Calculated properties

Formula	Symmetry	System	Method	Remark	Formation enthalpy [eV]
trigonal ordered MoSe1.5Te0.5	P3m1	V_Se^0 (site 1 of 3), relative to the pure elements, supercell of 24 atoms	rev-vdW-DF2	-	3.25
Cu4Al3	R-3	neutral Cu-on-Al antisite, 28-atom cell, Al-rich	rev-vdW-DF2	doubtful: it includes the strain energy of another functional's geometry	0.09
CaMg14Zr	P4/mmm	neutral Zr-on-Mg antisite (site 4 of 5), 32-atom cell, from the pure elements	LDA	doubtful: it includes the strain energy of another functional's geometry	0.29
CdSnSe2	P-1	neutral Sn interstitial, 24-atom cell, from the pure elements	r2SCAN+rVV10	doubtful: it includes the strain energy of another functional's geometry	2.42
triclinic Ge3 Si2 Sn2	P1	V_Si^0 (site 2 of 4), relative to the pure elements, supercell of 42 atoms	LDA	doubtful: it includes the strain energy of another functional's geometry	1.35
ScZnGaO4	R3m	neutral Zn vacancy, 28-atom cell, from the pure elements	PBEsol	-	5.99
orthorhombic C1 Ge5 Si6	C222	O_i^0, relative to the pure elements, supercell of 24 atoms	PBEsol	-	-2.20
orthorhombic Si6 V2 W1	C222	v_W^0, relative to the pure elements, supercell of 36 atoms	rev-vdW-DF2	doubtful: it includes the strain energy of another functional's geometry	2.44
trigonal F6 Na2 Zr1	P-31m	V_Na^0, relative to the pure elements, supercell of 27 atoms	GAM	doubtful: it includes the strain energy of another functional's geometry	6.64
tetragonal B2 Mn2 Zr1	I4/mmm	V_Zr^0, relative to the pure elements, supercell of 25 atoms	PBEsol	-	5.79
trigonal Cd1 Mg1 S6 Zn4	P3m1	Mg_Zn^0 (site 3 of 4), relative to the pure elements, supercell of 36 atoms	r²SCAN	-	-1.33
monoclinic Cl2 O2 Pb2 Sr1	C2/m	Sr_Pb^0, relative to the pure elements, supercell of 28 atoms	rev-vdW-DF2	doubtful: it includes the strain energy of another functional's geometry	-3.45